Computed values

formula & space group & case & method & remark & result \\
\hline
Ba2Pb2As2O & I4/mmm & on the lattice of Ba2Ca2As2O & r²SCAN & - & lowest optical phonon frequency at Γ (imaginary shown as negative) -65.61 1/cm \\
SrCaAuSb (strontium calcium gold antimonide) & F-43m & uniaxial strain ∥ [100]: +1.5%, transverse dimensions constant & GW (G0W0@HSE06) & - & theoretical energy gap 0.7 eV \\
NaInZrF6 (sodium indium zirconium fluoride) & P312 & - & HSE & without LO-TO splitting & top zone-centre optical mode 569 1/cm \\
LiAuH2 (lithium gold hydride) & R-3m & +3% [0001] uniaxial strain & GGA-PBEsol & - & volume per atom 10 Å³/atom \\